{"compound": "polar orthorhombic (Pca21) Hf0.5Zr0.5O2 with Gd on 6.25% of the cation sites and F on 3.12% of the anion sites", "system": "stress-free, one quasi-random Hf15Zr15Gd2O62F2 cell, single domain, axis 1 the long one and 3 along the polarization as counted from fluorite", "method": "r2SCAN+rVV10", "remark": "not checked against measurements", "second-order elastic constant C44 [GPa]": 89, "second-order elastic constant C55 [GPa]": 88, "second-order elastic constant C66 [GPa]": 125}
{"compound": "polar Pca2₁ HfO₂ containing Y on 6.25% of cation sites together with compensating O-site vacancies on 1.56% of O sites", "system": "single-domain (111) epitaxial film at +3% in-plane biaxial strain, single Hf₃₀Y₂O₆₃ SQS, 1 ∥ long axis, 3 ∥ polarization defined relative to the fluorite phase", "method": "r2SCAN", "remark": "not checked against measurements", "second-order elastic constant C44 [GPa]": 75, "second-order elastic constant C55 [GPa]": -10, "second-order elastic constant C66 [GPa]": 77}
{"compound": "polar Pca2₁ Hf₀.₅Zr₀.₅O₂ containing Ga on 6.25% of cation sites together with compensating O-site vacancies on 1.56% of O sites", "system": "single-domain (001) epitaxial film at 0% in-plane biaxial strain, single Hf₁₅Zr₁₅Ga₂O₆₃ SQS, 1 ∥ long axis, 3 ∥ polarization defined relative to the fluorite phase", "method": "PBEsol", "remark": "not checked against measurements", "second-order elastic constant C44 [GPa]": 70, "second-order elastic constant C55 [GPa]": 65, "second-order elastic constant C66 [GPa]": 103}
{"compound": "polar Pca2₁ HfO₂ containing Sr on 6.25% of cation sites together with compensating O-site vacancies on 3.12% of O sites", "system": "zero stress, single Hf₃₀Sr₂O₆₂ SQS, single domain, axis 1 ∥ long axis, axis 3 ∥ P (fluorite reference)", "method": "LDA", "remark": "not checked against measurements", "second-order elastic constant C44 [GPa]": 90, "second-order elastic constant C55 [GPa]": 85, "second-order elastic constant C66 [GPa]": 114}
{"compound": "o-ZrO₂ (Pca2₁, polar)", "system": "(001) film, equibiaxial strain -1%, single domain, long axis labelled 1, polarization axis labelled 3 with its sense taken from the fluorite parent", "method": "LDA", "remark": "not checked against measurements", "second-order elastic constant C44 [GPa]": 88, "second-order elastic constant C55 [GPa]": 99, "second-order elastic constant C66 [GPa]": 140}
{"compound": "polar orthorhombic (Pca21) HfO2 with Gd on 12.5% of the cation sites, Ti on 6.25% of the cation sites and compensating vacancies on 3.12% of the O sites", "system": "stress-free, one quasi-random Hf26Gd4Ti2O62 cell, single domain, axis 1 the long one and 3 along the polarization as counted from fluorite", "method": "HSE06", "remark": "not checked against measurements; the polar phase is strongly distorted", "second-order elastic constant C44 [GPa]": 79, "second-order elastic constant C55 [GPa]": 67, "second-order elastic constant C66 [GPa]": 90}
{"compound": "o-Hf₀.₅Zr₀.₅O₂ (Pca2₁, polar)", "system": "single-domain (111) epitaxial film at -2% in-plane biaxial strain, single Hf₁₆Zr₁₆O₆₄ SQS, 1 ∥ long axis, 3 ∥ polarization defined relative to the fluorite phase", "method": "PBEsol", "remark": "not checked against measurements", "second-order elastic constant C44 [GPa]": 89, "second-order elastic constant C55 [GPa]": 98, "second-order elastic constant C66 [GPa]": 137}
{"compound": "polar orthorhombic (Pca21) HfO2 with Sn on 6.25% of the cation sites", "system": "(001) film at -2% biaxial strain, one quasi-random Hf30Sn2O64 cell, single domain, axis 1 the long one and 3 along the polarization as counted from fluorite", "method": "r2SCAN", "remark": "not checked against measurements", "second-order elastic constant C44 [GPa]": 102, "second-order elastic constant C55 [GPa]": 103, "second-order elastic constant C66 [GPa]": 154}
{"compound": "polar orthorhombic ZrO₂ (space group Pca2_1) with 12.5% of the cations replaced by Al and 6.25% of the anions replaced by F", "system": "zero stress, single Zr₂₈Al₄O₆₀F₄ SQS, single domain, axis 1 ∥ long axis, axis 3 ∥ P (fluorite reference)", "method": "r2SCAN+rVV10", "remark": "not checked against measurements; the polar phase is strongly distorted; a more distorted form of the stress-free polar phase is lower", "second-order elastic constant C44 [GPa]": 69, "second-order elastic constant C55 [GPa]": 28, "second-order elastic constant C66 [GPa]": 72}
{"compound": "polar Pca2₁ ZrO₂ containing Ga on 6.25% of cation sites together with compensating O-site vacancies on 1.56% of O sites", "system": "single-domain (111) epitaxial film at -1% in-plane biaxial strain, single Zr₃₀Ga₂O₆₃ SQS, 1 ∥ long axis, 3 ∥ polarization defined relative to the fluorite phase", "method": "r2SCAN", "remark": "not checked against measurements; the polar phase is strongly distorted", "second-order elastic constant C44 [GPa]": 50, "second-order elastic constant C55 [GPa]": 50, "second-order elastic constant C66 [GPa]": 61}
{"compound": "polar Pca2₁ HfO₂ containing Ba on 3.12% of cation sites together with compensating O-site vacancies on 1.56% of O sites", "system": "single-domain (001) epitaxial film at -1% in-plane biaxial strain, single Hf₃₁BaO₆₃ SQS, 1 ∥ long axis, 3 ∥ polarization defined relative to the fluorite phase", "method": "r2SCAN", "remark": "not checked against measurements", "second-order elastic constant C44 [GPa]": 96, "second-order elastic constant C55 [GPa]": 92, "second-order elastic constant C66 [GPa]": 132}
{"compound": "polar Pca2₁ HfO₂ containing Dy on 6.25% of cation sites together with compensating O-site vacancies on 1.56% of O sites", "system": "zero stress, single Hf₃₀Dy₂O₆₃ SQS, single domain, axis 1 ∥ long axis, axis 3 ∥ P (fluorite reference)", "method": "PBEsol", "remark": "not checked against measurements", "second-order elastic constant C44 [GPa]": 85, "second-order elastic constant C55 [GPa]": 80, "second-order elastic constant C66 [GPa]": 118}
{"compound": "polar orthorhombic (Pca21) Hf0.75Zr0.25O2 with uncompensated vacancies on 6.25% of the O sites", "system": "stress-free, one quasi-random Hf24Zr8O60 cell, single domain, axis 1 the long one and 3 along the polarization as counted from fluorite", "method": "r2SCAN", "remark": "not checked against measurements", "second-order elastic constant C44 [GPa]": 90, "second-order elastic constant C55 [GPa]": 87, "second-order elastic constant C66 [GPa]": 127}
{"compound": "oxygen-deficient ferroelectric o-phase HfO₂ (Pca2_1), uncompensated, O-site vacancy fraction 6.25%", "system": "mechanically free, Hf₃₂O₆₀ cell, monodomain, long axis as 1, polarization as 3, sign of P taken from the fluorite reference", "method": "LDA", "remark": "not checked against measurements", "second-order elastic constant C44 [GPa]": 94, "second-order elastic constant C55 [GPa]": 100, "second-order elastic constant C66 [GPa]": 142}
{"compound": "Pca2₁ Hf₀.₅Zr₀.₅O₂ with 18.8% Sn on the cation sites", "system": "zero stress, single Hf₁₃Zr₁₃Sn₆O₆₄ SQS, single domain, axis 1 ∥ long axis, axis 3 ∥ P (fluorite reference)", "method": "LDA", "remark": "not checked against measurements", "second-order elastic constant C44 [GPa]": 88, "second-order elastic constant C55 [GPa]": 79, "second-order elastic constant C66 [GPa]": 126}
{"compound": "polar orthorhombic (Pca21) ZrO2 with Ti on 12.5% of the cation sites", "system": "(111) film at -2% biaxial strain, one quasi-random Zr28Ti4O64 cell, single domain, axis 1 the long one and 3 along the polarization as counted from fluorite", "method": "LDA", "remark": "not checked against measurements", "second-order elastic constant C44 [GPa]": 85, "second-order elastic constant C55 [GPa]": 98, "second-order elastic constant C66 [GPa]": 136}
{"compound": "polar orthorhombic (Pca21) HfO2 with La on 6.25% of the cation sites and compensating vacancies on 1.56% of the O sites", "system": "(001) film at -1% biaxial strain, one quasi-random Hf30La2O63 cell, single domain, axis 1 the long one and 3 along the polarization as counted from fluorite", "method": "PBEsol", "remark": "not checked against measurements", "second-order elastic constant C44 [GPa]": 87, "second-order elastic constant C55 [GPa]": 85, "second-order elastic constant C66 [GPa]": 121}
{"compound": "polar Pca2₁ Hf₀.₅Zr₀.₅O₂ containing Y on 6.25% of cation sites together with compensating O-site vacancies on 1.56% of O sites", "system": "single-domain (111) epitaxial film at +2% in-plane biaxial strain, single Hf₁₅Zr₁₅Y₂O₆₃ SQS, 1 ∥ long axis, 3 ∥ polarization defined relative to the fluorite phase", "method": "PBEsol", "remark": "not checked against measurements", "second-order elastic constant C44 [GPa]": 73, "second-order elastic constant C55 [GPa]": 54, "second-order elastic constant C66 [GPa]": 93}
{"compound": "Hf₀.₅Zr₀.₅O₂ in the polar orthorhombic Pca2_1 structure with Gd replacing 6.25% and Ga replacing 6.25% of the cations, charge-balanced by vacancies on 3.12% of the O sites", "system": "zero stress, single Hf₁₄Zr₁₄Gd₂Ga₂O₆₂ SQS, single domain, axis 1 ∥ long axis, axis 3 ∥ P (fluorite reference)", "method": "LDA", "remark": "not checked against measurements", "second-order elastic constant C44 [GPa]": 73, "second-order elastic constant C55 [GPa]": 69, "second-order elastic constant C66 [GPa]": 106}
{"compound": "Pca2₁ ZrO₂ with Y on 6.25% and Ta on 6.25% of the cation sites", "system": "single-domain (001) epitaxial film at 0% in-plane biaxial strain, single Zr₂₈Y₂Ta₂O₆₄ SQS, 1 ∥ long axis, 3 ∥ polarization defined relative to the fluorite phase", "method": "r2SCAN+rVV10", "remark": "not checked against measurements", "second-order elastic constant C44 [GPa]": 86, "second-order elastic constant C55 [GPa]": 87, "second-order elastic constant C66 [GPa]": 123}
{"compound": "polar orthorhombic (Pca21) ZrO2 with Y on 6.25% of the cation sites and compensating vacancies on 1.56% of the O sites", "system": "(001) film at -2% biaxial strain, one quasi-random Zr30Y2O63 cell, single domain, axis 1 the long one and 3 along the polarization as counted from fluorite", "method": "LDA", "remark": "not checked against measurements", "second-order elastic constant C44 [GPa]": 82, "second-order elastic constant C55 [GPa]": 86, "second-order elastic constant C66 [GPa]": 127}
{"compound": "polar orthorhombic (Pca21) ZrO2 with Ce on 6.25% of the cation sites", "system": "(001) film at -1% biaxial strain, one quasi-random Zr30Ce2O64 cell, single domain, axis 1 the long one and 3 along the polarization as counted from fluorite", "method": "r2SCAN", "remark": "not checked against measurements", "second-order elastic constant C44 [GPa]": 85, "second-order elastic constant C55 [GPa]": 85, "second-order elastic constant C66 [GPa]": 124}
{"compound": "polar orthorhombic (Pca21) ZrO2 with Sc on 6.25% of the cation sites and F on 3.12% of the anion sites", "system": "stress-free, one quasi-random Zr30Sc2O62F2 cell, single domain, axis 1 the long one and 3 along the polarization as counted from fluorite", "method": "LDA", "remark": "not checked against measurements", "second-order elastic constant C44 [GPa]": 85, "second-order elastic constant C55 [GPa]": 91, "second-order elastic constant C66 [GPa]": 126}
{"compound": "polar Pca2₁ ZrO₂ containing Pb on 6.25% of cation sites together with compensating O-site vacancies on 3.12% of O sites", "system": "zero stress, single Zr₃₀Pb₂O₆₂ SQS, single domain, axis 1 ∥ long axis, axis 3 ∥ P (fluorite reference)", "method": "HSE06", "remark": "not checked against measurements", "second-order elastic constant C44 [GPa]": 82, "second-order elastic constant C55 [GPa]": 71, "second-order elastic constant C66 [GPa]": 98}
{"compound": "Pca2₁ Hf₀.₂₅Zr₀.₇₅O₂ with 6.25% Ce on the cation sites", "system": "zero stress, single Zr₂₃Hf₇Ce₂O₆₄ SQS, single domain, axis 1 ∥ long axis, axis 3 ∥ P (fluorite reference)", "method": "r2SCAN+rVV10", "remark": "not checked against measurements", "second-order elastic constant C44 [GPa]": 87, "second-order elastic constant C55 [GPa]": 87, "second-order elastic constant C66 [GPa]": 123}
{"compound": "Pca2₁ ZrO₂ with Y on 12.5% and W on 6.25% of the cation sites", "system": "zero stress, single Zr₂₆Y₄W₂O₆₄ SQS, single domain, axis 1 ∥ long axis, axis 3 ∥ P (fluorite reference)", "method": "LDA", "remark": "not checked against measurements", "second-order elastic constant C44 [GPa]": 81, "second-order elastic constant C55 [GPa]": 81, "second-order elastic constant C66 [GPa]": 113}
{"compound": "Pca2₁ HfO₂ with Al on 12.5% and Nb on 12.5% of the cation sites", "system": "zero stress, single Hf₂₄Al₄Nb₄O₆₄ SQS, single domain, axis 1 ∥ long axis, axis 3 ∥ P (fluorite reference)", "method": "PBEsol", "remark": "not checked against measurements", "second-order elastic constant C44 [GPa]": 72, "second-order elastic constant C55 [GPa]": 45, "second-order elastic constant C66 [GPa]": 93}
{"compound": "polar Pca2₁ HfO₂ containing In on 6.25% of cation sites together with compensating O-site vacancies on 1.56% of O sites", "system": "single-domain (111) epitaxial film at 0% in-plane biaxial strain, single Hf₃₀In₂O₆₃ SQS, 1 ∥ long axis, 3 ∥ polarization defined relative to the fluorite phase", "method": "LDA", "remark": "not checked against measurements", "second-order elastic constant C44 [GPa]": 90, "second-order elastic constant C55 [GPa]": 91, "second-order elastic constant C66 [GPa]": 126}
{"compound": "polar orthorhombic (Pca21) Hf0.5Zr0.5O2 with Y on 12.5% of the cation sites and Ta on 12.5% of the cation sites", "system": "stress-free, one quasi-random Hf12Zr12Y4Ta4O64 cell, single domain, axis 1 the long one and 3 along the polarization as counted from fluorite", "method": "PBEsol", "remark": "not checked against measurements", "second-order elastic constant C44 [GPa]": 82, "second-order elastic constant C55 [GPa]": 81, "second-order elastic constant C66 [GPa]": 120}
{"compound": "polar Pca2₁ ZrO₂ containing La on 6.25% of cation sites together with compensating O-site vacancies on 1.56% of O sites", "system": "single-domain (001) epitaxial film at -1% in-plane biaxial strain, single Zr₃₀La₂O₆₃ SQS, 1 ∥ long axis, 3 ∥ polarization defined relative to the fluorite phase", "method": "LDA", "remark": "not checked against measurements", "second-order elastic constant C44 [GPa]": 82, "second-order elastic constant C55 [GPa]": 84, "second-order elastic constant C66 [GPa]": 118}
{"compound": "polar orthorhombic Hf₀.₅Zr₀.₅O₂ (No. 29) with 9.38% of the anions replaced by N and 4.69% of the O sites vacant to balance charge", "system": "zero stress, single Hf₁₆Zr₁₆O₅₅N₆ SQS, single domain, axis 1 ∥ long axis, axis 3 ∥ P (fluorite reference)", "method": "HSE06", "remark": "not checked against measurements; the polar phase is strongly distorted; a more distorted form of the stress-free polar phase is lower", "second-order elastic constant C44 [GPa]": 74, "second-order elastic constant C55 [GPa]": 69, "second-order elastic constant C66 [GPa]": 100}
{"compound": "polar Pca2₁ ZrO₂ containing Gd on 18.8% of cation sites together with compensating O-site vacancies on 4.69% of O sites", "system": "zero stress, single Zr₂₆Gd₆O₆₁ SQS, single domain, axis 1 ∥ long axis, axis 3 ∥ P (fluorite reference)", "method": "LDA", "remark": "not checked against measurements; the polar phase is strongly distorted; a more distorted form of the stress-free polar phase is lower; linear only in small strains", "second-order elastic constant C44 [GPa]": 62, "second-order elastic constant C55 [GPa]": 57, "second-order elastic constant C66 [GPa]": 70}